r²SCAN gives hexagonal ZrTiInC [P6<sub>3</sub>mc] (spin-orbit: if heavy) a 300 K resistivity of 8-nm-wide square nanowires from r2SCAN, corrected for spin-orbit interaction where applicable of 20.2 micro-ohm cm.

r²SCAN gives InTe [Pnnm] an E<sub>f</sub> of -0.41 eV per atom. In the lab, InTe (I4/mcm) shows a formation enthalpy of -17.2 kcal/mol (298 K).

r²SCAN gives hexagonal Hf<sub>3</sub>BeB<sub>5</sub> [P-62m] a r2SCAN square-wire resistivity ρ (w = 8 nm, T = 300 K) of 23.1 micro-ohm cm.

PBEsol gives tetragonal ReRuAl (110) [P4mm] a surface energy γ of 2.76 J m-2.

r²SCAN predicts that monoclinic LuBi<sub>3</sub>O<sub>6</sub> [Pc] has an energy above the lowest-energy combination of other phases of 50 meV/atom.

a fit to the RPA's screening (on r2SCAN's bands) predicts that orthorhombic RaPbSi [Pmn2<sub>1</sub>] has a range-separation parameter of 1.11 Å⁻¹.

r²SCAN predicts that LiSr4 [I4/mmm] has a crystal density of 2.39 g/cm³ and a cohesive energy of 1.74 eV per atom.

r²SCAN predicts that RuAsP [Pmn21] has a cell volume per atom of 15.7 A^3/atom.

r²SCAN gives tetragonal CrAlSi [I4mm] a G-modulus of 86 GPa and a Young's modulus E of 218 GPa.

r2SCAN+rVV10, harmonic predicts that orthorhombic MgAl<sub>2</sub>Te<sub>4</sub> [Amm2] has a minimum optical phonon frequency at q = 0 (r2SCAN, imaginary given as negative) of 38 cm-1, a highest optical phonon frequency at the Gamma point calculated with r2SCAN without LO/TO splitting of 392 cm-1, a lowest r2SCAN phonon frequency at zone-boundary points q = G/2 (negative if imaginary) of 26 cm-1, a r2SCAN most negative phonon frequency (0 if no imaginary modes) of 0 cm-1, a highest r2SCAN phonon frequency of 399 cm-1 and a r2SCAN phonon frequency averaged over all modes of 167 cm-1.

PBEsol predicts that MoRuB4 [Pmmn] has a ρ(300 K) of 10.3 micro-ohm cm.

r²SCAN predicts that trigonal AlGe<sub>2</sub>Si<sub>2</sub>As (10-11) [P3m1] (remark: may be polar) has a surface energy γ of 1.22 J m-2.